With PBE+U, we obtain for Mn2Cd4O7 in Cmce a calculated gap between occupied and unoccupied bands at the sampled k-points (may overestimate the band gap, reported as 0 below 0.1 eV) of 0.84 eV.
Calculations on Ni2DySb2 in P4/nmm with DFT (PBE) (remark: 4f levels left out) yield a calculated gap between occupied and unoccupied bands at the sampled k-points (may overestimate the band gap, reported as 0 below 0.1 eV) of 0.00 eV.